DFT results

- one Br atom on free-standing graphene with a divacancy whose 4 rim atoms each carry one H, at its landing spot on the sheet: r2SCAN+rVV10 max. harmonic vib. freq. of the guest (frozen host) 133 cm^-1